Computed values

Compound & Space group & System & Theory & Result & expt. \\
\hline
trigonal Mg2BaN2 & P-3m1 & - & PBE & net spin moment 0.00 μB/atom & - \\
tetragonal Ga2PdS4 & I4/m & - & r2SCAN & ρ 4.19 g/cm^3; energy above the convex hull of competing phases 21 meV per atom; atomization energy per atom 3.78 eV per atom & - \\
α-MoCl3 & - & - & r²SCAN+D4 & net spin moment 0.00 μB/atom & - \\
monoclinic NbFeCa2O6 & P21/c & - & PBE & volume per atom 11.9 Å3/atom & - \\
tetragonal Lu2Ba3O5Se & P4/mmm & - & HSE06 & calculated energy gap 3.62 eV & - \\
Ca2Be2ZrN4 & P21/c & compare: mixture & RPBE against the same mixture & RPBE energy relative to the mixture of competing phases 50 meV per atom & - \\
orthorhombic FeLaC2 & Amm2 & - & r2SCAN & net spin moment 0.00 μB/atom & - \\
UCoSi & Pnma & - & r2SCAN & largest site-resolved magnetic moment 2.07 Bohr magnetons; saturation magnetisation μ_0M_s 0.33 T; absolute value of the spin polarization at EF 37 % & - \\
NaMg2PBr2 & P-3m1 & - & G0W0 with the Wannier-Mott model (from r²SCAN) & G0W0-BSE energy of the first direct exciton 3.95 eV & - \\
MnO & P-1 & - & r2SCAN & largest site-resolved magnetic moment 3.82 Bohr magnetons; magnetic energy difference ΔE = E_other − EFM (lowest-energy other order) -188 meV per magnetic atom & MnO (phase not stated): ordered moment = 4.58 μB (for Mn, type-II antiferromagnetic phase) \\
monoclinic B2C13N2 & Pc & - & r²SCAN+rVV10 & volume per atom 8.8 Å3/atom & - \\
β-TeI & - & - & optB86b-vdW & net spin moment 0.00 μB/atom & - \\
orthorhombic Ti2GaNaO6 & Amm2 & compare: mixture & PBEsol against the same mixture & E(compound) − E(competing-phase mixture) in PBEsol 43 meV per atom & - \\
orthorhombic OsRb2As2 & Ibam & - & r2SCAN & net spin moment 0.00 μB/atom & - \\
orthorhombic SnCsI3 & Cmcm & - & r²SCAN+rVV10 & net spin moment 0.00 μB/atom & - \\
orthorhombic Pt3K2S4 & Fmmm & - & r2SCAN & volume per atom 24.0 Å3/atom & - \\